Simulation summary

| compound | system | functional | remark | ⁷¹Ga quadrupole coupling C_Q (eQV_zz/h) [MHz] | quadrupole asymmetry parameter η |
|---|---|---|---|---|---|
| amorphous mixed oxide of indium, gallium and zinc in the atomic proportions 2:3:1 | Ga atom (bonded to 4 O; to 5 O without the defect; 3.30 Å from the defect) at interstitial H (charge -1; as a hydroxyl; nearest metals Ga at 2.3 Å, Zn at 2.5 Å, In at 2.6 Å, Ga at 3.1 Å and In at 3.1 Å) | DFT (r2SCAN) | such values missed their lab check; a learned potential made the glass; metals trap two of the electrons, and in HSE06 such forms are almost never as stable as charge +1; includes a lasting rearrangement of the glass | 24.1 | 0.28 |
| a-GaZnO (Ga:Zn = 5:1) | Ga atom (bonded to 4 O; 3.37 Å from the defect) at an O vacancy holding two H (charge 0; as two H on metals; the missing O was bonded to 3 Ga; nearest metals Ga at 1.8 Å, Ga at 2.1 Å, Ga at 2.2 Å, Ga at 3.1 Å and Zn at 3.4 Å) | DFT (r2SCAN) | such values missed their lab check; a learned potential made the glass | 7.4 | 0.26 |
| non-crystalline Ga2O3 | Ga atom (bonded to 5 O at 1.87 to 2.02 Å), pristine structure from quench run 7 | DFT (r2SCAN) | such values missed their lab check; a learned potential made the glass | -11.3 | 0.45 |
| amorphous Ga-Zn oxide (Ga:Zn = 1:1) | Ga atom (bonded to 4 O; to 5 O without the defect; 3.90 Å from the defect) at an O vacancy (charge 0; the missing O was bonded to 2 Ga and 1 Zn; nearest metals Ga at 1.5 Å, Ga at 1.7 Å, Ga at 3.5 Å, Ga at 3.6 Å and Zn at 3.6 Å) | DFT (r2SCAN) | such values missed their lab check; a learned potential made the glass; includes a lasting rearrangement of the glass | -19.9 | 0.83 |